Compound & Symmetry & Method & Conduction-band effective mass [mₑ] \\
\hline
rhombohedral GaInS$_2$ & R3m & r2SCAN+D4 & 0.18 \\